First-principles data

TASK run on N_O point defect close to the interface of amorphous Al2O3 on amorphous InGa3Zn2O8, z = 0.2 Å into a-InGa3Zn2O8 (z = 0 at interface 1), bonding neighbors: 1 Al, 1 Ga, 1 Zn (remark: one site in one model; one charge is only metastable; the glass itself may hold the carrier; a nearby site is lower; a lower state of another sort isn't counted; includes a wider rearrangement of the stack; not converged with the cell's size; an unsure charge correction; its depth differs with its charge; the same calculation in HSE06 missed its lab check) finished: (+5/+4) charge transition level above the VBM of amorphous InGa3Zn2O8 = -0.37 eV
transition-state theory on PBEsol with r²SCAN+rVV10's prefactor run on isolated Mg adatom at a close-packed step edge of Al(100) (remark: the same calculation in r2SCAN+rVV10 missed its lab check on barriers) finished: ledge-diffusion hop rate per path along the step bottom at 25 °C = 2.5e+09 s⁻¹, ledge-diffusion hop rate per path along the step bottom at 100 °C = 1.1e+10 s⁻¹, ledge-diffusion hop rate per path along the step bottom at 250 °C = 6.3e+10 s⁻¹, ledge-diffusion hop rate per path along the step bottom at 400 °C = 1.6e+11 s⁻¹
rev-vdW-DF2 run on Ir(111), with a quarter layer of O in fcc hollows (2×2), band of the skeletal bend at CH bonded to two C and Ir (mixed with the skeletal bend at Ir bonded to two C and 9 Ir; bend of CH bonded to two C and Ir; the highest in wavenumber of 4 such; 2 modes per cell) at the reacting site after the step RuCp2 → Ru(C5H5)* + C5H5*, 1.0 nm² supercell (remark: not checked against measurements; the product may have lower forms) finished: IR band intensity per simulation cell (electric field along the surface normal) = 0.3 km/mol
DFT (r2SCAN) run on Zn0.67Mg0.33O, layered hexagonal, buckling suppressed by constraint, Ti dopant on 4.17% and compensating V_cation on 4.17% of cation sites, zero external stress, random alloy modelled by one Zn28Mg16Ti2O48 SQS (remark: not checked against measurements) finished: a = 3.443 Å, unit-cell edge c = 4.360 Å